r²SCAN gives monoclinic Mg₂Pd₃Sb in No. 12 a volume of 17 Å³/atom.